Computed values

According to rVV10, a Ga-for-Ti substitution (Ga_Ti) in ZrTiSe3Te [P3m1] (1 out of 4) has a substitutional energy of 2.2 eV.
According to r2SCAN, a Ru-for-Fe substitution (Ru_Fe) (next to 4 Co and 4 Fe) in Fe2CoGe [F-43m] (1 out of 16) has a substitutional energy of 0.8 eV.
At the PET-OMAD-S (machine-learned potential) level, a Ge-for-Si substitution (Ge_Si) in TiTa2Si2 [P4/mbm] (1 out of 12) shows a substitutional energy of 0.6 eV.
According to r2SCAN+rVV10+SOC, Sb substituting for Te (site 2 of 3) in Mo4S2Se3Te3 [P1] (1 in 6) (remark: doubtful: it includes the strain energy of another functional's geometry) has a substitutional energy of 1.2 eV.
According to r2SCAN, a Mg-for-In substitution (Mg_In) in HfAu2In [Fm-3m] (1 out of 8) (remark: doubtful) has a substitutional energy of -1.1 eV.
According to PET-MAD-S 1.6 (machine-learned potential), Ge substituting for Ga (site 2 of 2) in Ga3Al2As5 [I-4m2] (1 in 9) has a substitutional energy of 1.0 eV.
At the MACE-MPA-0 (machine-learned potential) level, B substituting for Cu in chalcopyrite CuInS2 (1 in 8) shows a substitutional energy of 2.1 eV.
According to vdW-DF3-opt2, Sc substituting for Ti in TiRu4Ge3 [I4/mmm] (1 in 4) has a substitutional energy of -0.1 eV.